Calculations on randomly distributed Zr vacancies in Al3Zr4 [P6/mmm] (6.2 per 100 lattice sites, or 11% of the Zr sites, begun with parallel moments) with LDA on PBEsol geometries (remark: many defects may have changed form on relaxing; relaxed without spin) yield a mean size of an atom's magnetic moment of 0.00 μB and a largest size of an atom's magnetic moment of 0.00 μB. With rev-vdW-DF2 on r2SCAN+rVV10 geometries, we obtain for one Mg atom on free-standing monolayer 1H-WSe2 with two neighbouring empty Se columns (remark: not checked against measurements; leaving the opening costs more) a barrier to pass through the sheet from its deepest site of 1.74 eV. With LAK on r2SCAN geometries, we obtain for MgZnO2 (Pmc21) with Ce on 12.5% of the Mg sites (2.6×10²¹ cm⁻³) (ordered alloy, periodic array of neutral dopants, at the undoped r2SCAN lattice, no spin-orbit coupling) (remark: not checked against measurements) a Fermi level above the conduction band edge (undoped host with as many electrons in jellium) of 1.561 eV. Calculations on SiH3(NMe2) adsorbed on fluorinated bixbyite Y2O3(111), with 9.3 F per nm² (coverage 0.52 per nm², intact) with HSE06-D3//r2SCAN+rVV10 (remark: not checked against measurements; one of several forms of this termination) yield an adsorption energy (negative if bound) of -1.25 eV. Calculations on an extra Mg atom in H-free amorphous silicon oxycarbide with 9% C (Fermi level at mid-gap) with DD-PBE0 on r2SCAN geometries (remark: not checked against measurements; the glass is a bond-switching model; no lower charge was tried) yield a most stable charge state of 2 e. With r2SCAN+rVV10, we obtain for the etch step (*Si)2(*SiH)Si• + CH3F(g) → (*Si)2(*SiH)SiF + CH3(g) (the dangling bond taking F from CH3F) on Si(100)(2×1) with two H atoms per dimer (one on each Si) (1.18 nm² cell) (remark: its k-points omit Γ, so the gap may be too wide) a lowest unoccupied level of the slab (after the step, with any gaseous product gone, relative to vacuum) of -3.79 eV. Calculations on the etch step (*O)2Si(CH3)2 + HF(g) + NH3(g) → (*O)SiF(CH3)2 + *OH + NH3(g) (HF breaking the Si-O back bond, with NH3 as the proton's relay) on amorphous SiO2 with 4.1 Si-CH3 per nm² (at the Si that starts bonded to O at 1.64, O at 1.65, C at 1.84 and C at 1.85 Å, whose 1.64 Å bond breaks, 1.45 nm² cell) with RPBE//r2SCAN+rVV10 (remark: not checked against measurements; one patch of a glass that a learned potential made; one site of one small amorphous model) yield a co-adsorption energy of both molecules before reaction (negative if bound) of -0.51 eV and a reaction energy (from the separated reactants to the separated products, at the best site found) of -1.57 eV. Calculations on La_Mo in a-MoN (mean over sites) with PBEsol on r2SCAN geometries (remark: not checked against measurements; a learned potential made the glass; some hops end in hardly any well; only 1 site gave a value; sites were chosen for an easy hop of the host's atom) yield a barrier to hop into a neighbouring Mo vacancy of 0.12 eV and an activation energy of the vacancy hop relative to Mo's own (barrier difference less binding) of -2.16 eV. With PBEsol on r2SCAN geometries, we obtain for Zr_Ru in a-Ru72B28 (mean over sites) (remark: the same calculation in r2SCAN missed its lab check; a learned potential made the glass; some hops don't start from their lowest state; only 1 site gave a value; sites were chosen for an easy hop of the host's atom) an activation energy of the vacancy hop relative to Ru's own (barrier difference less binding) of -1.79 eV. Calculations on a zirconium atom occupying a lanthanum lattice site complexed with a vacant oxygen site (Zr_La–Va_O) in hexagonal La2O3 [P-3m1] (charge +2, spin 1/2, on the O site with 4 La at a mean 2.39 Å, about C3v symmetry, nucleus: La with 7 O at 2.35 to 2.93 Å, 3.82 Å from the atom with the most spin, mean of 6 alike) with DD-PBE0 on HSE06 geometries yield a net spin on the atom (in its Voronoi cell) of 0.002 electrons. Calculations on an O atom (bonded to 1 Ga and 2 Zn; 3.12 Å from the defect) at an O vacancy with one H 4.2 Å away (charge -1; as H on metal; the missing O was bonded to 1 Ga and 3 Zn; the metals nearest to the vacant site are Zn at 1.4 Å, Zn at 1.4 Å, Zn at 1.6 Å, Zn at 3.4 Å and Zn at 3.4 Å) in In-Ga-Zn oxide (amorphous, 1:3:6 metal atomic ratio) with LAK on r2SCAN geometries (remark: such values missed their lab check; a learned potential made the glass; metals trap two of the electrons, and in HSE06 such forms are almost never as stable as charge +1) yield a quadrupole coupling C_Q of ¹⁷O of 4.52 MHz. With r2SCAN+rVV10, we obtain for the band of the Mo-O stretch of O bonded to Ga and Mo (the higher in wavenumber of 2 such; one mode per cell) at the reacting site after the step O-MoO2Cl* + H2O → O-MoO2(OH)* + HCl (earlier: MoO2Cl2 binds at O-H and loses Cl as HCl) on amorphous InGaZnO4 with a surface OH density of 6.9 nm⁻² (1.2 nm² cell) (remark: not checked against measurements; one small patch, and a learned potential made the glass; the product may have lower forms) an infrared intensity (per cell, field normal to the surface) of 96 km/mol.